First-principles data

When CuInSnS4 [No. 82] is calculated with PET-OMAD-S+D3(BJ) (machine-learned potential), the single-crystal elastic constant C44 is 30.14 GPa, the Poisson's ratio (Voigt–Reuss–Hill average) is 0.282, the aggregate compressional wave velocity V_P is 3.705 km/s, the transverse sound velocity v_t of the polycrystalline aggregate is 2.040 km/s and the elastic Debye temperature θ_D is 242.7 K.